Compound, Symmetry, Case, Functional, Remark, Smallest-magnitude principal value of the ⁷⁵As hyperfine tensor [MHz], ⁷⁵As principal hyperfine coupling constant of intermediate magnitude [MHz], ⁷⁵As A-tensor principal value A3 (ordered by increasing magnitude) [MHz]
GaAs, -, "beryllium–vacancy defect pair (BeGa–VAs), charge -1, spin 1/2, about Cs symmetry, nucleus: As with 4 Ga at 2.44 to 2.52 Å, 5.95 Å from the atom with the most spin, mean of 2 alike", DFT-HSE06, this charge is never the stable one; the isotropic part lacks core polarization; in a test radical the isotropic part was over 25% off the all-electron value, 109, 111, 133
rutile GeO₂, P4₂/mnm, "arsenic–arsenic defect pair (AsGe–AsGe), charge +1, spin 1/2, about C2v symmetry, nucleus: As with 6 O at 1.88 to 2.01 Å, part of the defect and with the most spin", DFT-HSE06, this charge is never the stable one; the isotropic part lacks core polarization; in a test radical the isotropic part was over 25% off the all-electron value, 7838, 7840, 7852